Calculated properties

r2SCAN+rVV10 predicts that Ca3N2H4 in #166 has an atomic volume of 11.7 A^3/atom.